Simulation summary

Formula  Space group  System  Functional  Remark  Result  expt.
Ag4Bi4Se7S  R3m  neutral Ag interstitial, 32-atom cell, from the pure elements  PBEsol  doubtful  defect formation enthalpy ΔH_f 1.1 eV  -
iron nickel telluride (FeNiTe2)  P-3m1, no. 164  (11-20)-oriented surface, 7.8 Å thick layer  optB86b-vdW  doubtful: it includes the strain energy of another functional's geometry  E_surf 0.7 J/m^2  -
cobalt metal  -  (0001)-cut slab, t ≈ 12 Å, outermost Co atoms replaced with Ir  PBEsol  -  average nearest-neighbour interatomic distance 2.439 angstrom; thickness between the outermost atoms 10.26 angstrom; nearest-neighbor distance between a substituted site and the rest of the film 2.575 angstrom  -
AuAg  R-3m  (11-20) surface, 5.7 Å film  PBEsol  -  work function Φ 4.6 eV  -
TaRu2Al  P4/mmm  Ag substituting for Ru, 1 in 16  PET-MAD-S 1.6 (machine-learned potential)  -  substitution energy 2.4 eV  -
fcc gold  -  (111)-oriented surface, 21.6 Å thick layer  LDA  doubtful: it includes the strain energy of another functional's geometry  E_surf 1.3 J/m^2  Au (Fm-3m): mean surface energy = 1.41 J/m² (at melting point, in vacuum, zero creep)
beta-trisilicon tetranitride  P63/m, no. 176  neutral silicon vacancy, supercell of 42 atoms, under silicon-rich conditions  optB88-vdW  doubtful: it includes the strain energy of another functional's geometry  defect formation enthalpy ΔH_f 11.2 eV  -
WPt intermetallic  P4/mmm, no. 123  neutral platinum vacancy, simulation box of 32 atoms  LAK  -  DOS within ~0.4 eV of E_F 0.634 states/eV per atom  -
zirconium platinum sulfide (Zr3PtS8)  R-3m, no. 166  neutral platinum-on-zirconium antisite, vs. pure elements, 24 atoms/cell  PBEsol  doubtful: it includes the strain energy of another functional's geometry  defect formation enthalpy ΔH_f 3.9 eV  -
GeSi3Sn2  Imm2, no. 44  (100)-oriented surface, film thickness: 6.2 Å, termination: H  GLLB-SC  -  calculated minimum direct band gap 1.658 eV  -
Al2AsInN2  P3m1, no. 156  -  PBE  -  DOS within ~0.2 eV of E_F 0.132 states/eV per atom  -
B3GaP4  P-43m, no. 215  -  GW (G0W0@PBEsol)  -  calculated band gap 1.0 eV  -
Mo2Se7TeW2  P3m1, no. 156  -  PBE+D3(BJ)  -  cell length a 3.305 angstrom; unit-cell parameter c 25.77 angstrom  -
GeO4Si  C2221, no. 20  (110)-oriented surface, 10.0 Å thick layer  vdW-DF-cx  -  E_vac − E_VBM 8.0 eV  -
Ge2Si3  C2/m, no. 12  germanium-site arsenic (next to 1 Ge and 3 Si), 1 of 12 replaced  rev-vdW-DF2  doubtful: it includes the strain energy of another functional's geometry  substitution energy 0.6 eV  -
rhombohedral elemental antimony  R-3m, no. 166  (0001)-oriented surface, 3.7 Å thick layer  PBEsol  -  E_surf 0.3 J/m^2  -
TaNb3V2C6  C2/m  (100) surface, 13.8 Å film  vdW-DF-C09  -  DOS within ~0.2 eV of E_F 0.456 states/eV per atom  -
yttrium orthotantalate  P21, no. 4  neutral hydrogen interstitial, simulation box of 24 atoms  PBE  doubtful: the moment doesn't fit the electron count, so bands are partly filled on this k-mesh  calculated width of the largest electronic gap close to E_F 3.171 eV; calculated E_LUMO − E_HOMO 0.000 eV  YTaO4 (phase not stated): optical gap = 5.1 eV (undoped, absorption and luminescence spectra)
rock-salt RbF  Fm-3m  (001) surface, 23.0 Å film  SevenNet-0+D3(BJ) (machine-learned potential)  -  E_surf 0.3 J/m^2  -
tantalum tungsten nitride (TaWN2)  Pmm2, no. 25  neutral tantalum-on-tungsten antisite, simulation box of 32 atoms  r²SCAN  -  average outward relaxation of the first-neighbor shell around the defect 0.001 angstrom; maximum host-atom displacement 0.018 angstrom  -
gallium(III) antimonide  -  (10-10)-cut slab, t ≈ 11 Å, outermost Sb atoms replaced with As  HSE06@PBE  -  calculated minimum direct band gap 1.105 eV  -
ClFTi  P63/mmc, no. 194  -  LDA  -  volume 18 Å³ per atom  -
CGeO2Si  C2221, no. 20  -  PBE+D3(BJ)  -  density 4.214 g cm⁻³; average nearest-neighbour interatomic distance 1.739 angstrom; cell length a 4.302 angstrom; unit-cell parameter b 12.31 angstrom; unit-cell parameter c 4.306 angstrom; average distance between Ge and its 4 nearest neighbours 1.885 angstrom  -
wurtzite gallium monoarsenide  -  (10-10)-oriented surface, 3.5 Å thick layer  LDA  -  E_vac − E_VBM 5.4 eV  GaAs (F-43m): ionisation energy = 5.56 eV